Simulation summary

1. gallium phosphide (GaP), interstitial Ag (Ag(i)) diffusion, path: the lowest for long-range travel, charge +1: HSE06 hybrid DFT (remark: a rival form or path lies close; not checked against measurements) migration volume (positive if pressure raises the barrier) 3.1 Å³, slope of the migration barrier with tensile biaxial strain in the (001) plane -19 meV/%, slope of the migration barrier with tensile strain under uniaxial stress along [110] (minimum over orientations) -27 meV/%, slope of the migration barrier with tensile strain under uniaxial stress along [110] (maximum over orientations) 8 meV/%
2. (101) surface of α-cristobalite SiO2 with 4.9 Q³ silanols per nm², reaction O-SiH2Me* + NH3 → O-SiHMe(NH2)* + H2 (co-reactant's ligand exchange; following O-H* + SiH3Me → O-SiH2Me* + H2; the grafted Si is bonded to one O of the surface), simulation box cross-sectional area: 1.63 nm2: HSE06-D3(BJ)//r²SCAN+rVV10 with a ωB97M-V cluster correction (remark: not checked against measurements) adsorption energy before reaction (negative if bound) -0.69 eV, reaction energy (from the separated reactants to the separated products) -0.86 eV, reaction energy (from the separated reactants to the adsorbed products, before desorption) -0.93 eV, desorption energy of the gaseous product 0.06 eV